Simulation summary

clean Mo(110) surface, C atom (bonded to H, 2 C and Ru; one of 4 alike) of intact adsorbed Ru(EtCp)2, surface concentration Γ = 0.89 nm⁻² / PBEsol ΔSCF on r2SCAN+rVV10 geometries (remark: its lab check passed, but had no case like this; partly dissociated, with a bond stretched by over 18%) / core-level C 1s binding energy (from the Fermi level, calibrated to one measured line) 284.51 eV
pristine surface of amorphous InGaZnO₄, C atom (in C2H3O2; bonded to 2 O and C) of reacted acetic acid (split into C2H3O2 (on In and Zn) and H (on O)), surface concentration Γ = 0.86 nm⁻² / PBEsol ΔSCF on r2SCAN+rVV10 geometries (remark: its lab check passed, but had no case like this; one small patch, and a learned potential made the glass; other products may be lower; less sure, as electrons probably drifted into a level that the hole pulls down) / core-level C 1s binding energy (from the vacuum level of the adsorbate-free surface, calibrated to one measured line) 294.48 eV
gaseous bis(acetylacetonato)palladium (Pd(acac)2), C atom (bonded to H and 2 C; one of 2 alike), isolated molecule / PBEsol ΔSCF on r2SCAN+rVV10 geometries (remark: its lab check passed, but lacked some of these elements) / core-level C 1s binding energy (from the vacuum level, calibrated to one measured line) 289.59 eV / core-level C 1s binding-energy shift (relative to C bonded to 4 H in gaseous CH4) -1.25 eV
clean Co(0001) surface, C atom (in CH3; bonded to 3 H, and to 3 Co of the surface; one of 2 alike) of reacted InMe3 (split into CH3In (on Co) and 2 × CH3 (on Co)), surface concentration Γ = 1.19 nm⁻² / r2SCAN ΔSCF on r2SCAN+rVV10 geometries (remark: its lab check passed, but had no case like this; other products may be lower) / core-level C 1s binding energy (from the Fermi level, calibrated to one measured line) 283.87 eV
Ir(111), with a quarter layer of O in fcc hollows (2×2), C atom (bonded to 3 H and Si; one of 3 alike) of intact adsorbed SiMe3Cl, coverage 0.98 per nm² / PBEsol ΔSCF on r2SCAN+rVV10 geometries (remark: its lab check passed, but had no case like this; at best metastable, as a reacted form is lower; the hole is probably overscreened in this small cell) / core-level C 1s binding energy (from the Fermi level, calibrated to one measured line) 284.09 eV
clean Ru(0001) surface, C atom (bonded to F, and to 3 Ru of the surface) of intact adsorbed CF, surface concentration Γ = 0.99 nm⁻² / PBEsol ΔSCF on r2SCAN+rVV10 geometries (remark: its lab check passed, but had no case like this) / core-level C 1s binding energy (from the Fermi level, calibrated to one measured line) 285.09 eV
clean W(110) surface, C atom (in CO; bonded to O, and to 3 W of the surface) of reacted W(CO)6 (split into C5O5W (on W) and CO (on W)), surface concentration Γ = 0.88 nm⁻² / RPBE ΔSCF on r2SCAN+rVV10 geometries (remark: its lab check passed, but had no case like this; other products may be lower) / core-level C 1s binding energy (from the Fermi level, calibrated to one measured line) 284.77 eV
hydroxylated monoclinic HfO₂(1̄11) surface (2.3 terminal OH/nm², 2.3 bridging OH/nm²), C atom (bonded to 3 H and S) of intact adsorbed MeSO3H, surface concentration Γ = 0.76 nm⁻² / r2SCAN ΔSCF on r2SCAN+rVV10 geometries (remark: its lab check passed, but had no case like this; at best metastable, as a reacted form is lower) / core-level C 1s binding energy (from the vacuum level of the adsorbate-free surface, calibrated to one measured line) 292.23 eV
gaseous tetrakis(diethylamido)hafnium (Hf(NEt2)4), C atom (bonded to 2 H, N and C; one of 8 alike), isolated gas-phase molecule / RPBE ΔSCF on r2SCAN+rVV10 geometries (remark: its lab check passed, but lacked some of these elements) / core-level C 1s binding energy (from the vacuum level, calibrated to one measured line) 290.51 eV / core-level C 1s binding-energy shift (relative to C bonded to 4 H in gaseous CH4) -0.33 eV
hydroxylated anatase TiO₂(001) slab with 4.7 terminally bound OH per nm² of surface, C atom (bonded to 3 H and C; 2.2 Å above the adsorbate-free surface's top heavy atom) of intact adsorbed iPrOH, surface concentration Γ = 0.78 nm⁻² / HSE06 ΔSCF on r2SCAN+rVV10 geometries (remark: the real surface's full reconstruction is left out) / core-level C 1s binding energy (from the vacuum level of the adsorbate-free surface, calibrated to one measured line) 290.34 eV
pristine TiN (100) facet, C atom (bonded to 3 H and N; one of 2 alike) of intact adsorbed 1,3-dimethylimidazol-2-ylidene, surface concentration Γ = 0.86 nm⁻² / RPBE ΔSCF on r2SCAN+rVV10 geometries (remark: its lab check passed, but had no case like this; the hole is probably overscreened in this small cell) / core-level C 1s binding energy (from the Fermi level, calibrated to one measured line) 287.49 eV
pristine NiAl (110) facet, C atom (bonded to 3 H and Si; one of 2 alike) of intact adsorbed SiMe2(NMe2)2, surface concentration Γ = 1.08 nm⁻² / r2SCAN ΔSCF on r2SCAN+rVV10 geometries (remark: its lab check passed, but had no case like this; the hole is probably overscreened in this small cell) / core-level C 1s binding energy (from the Fermi level, calibrated to one measured line) 284.99 eV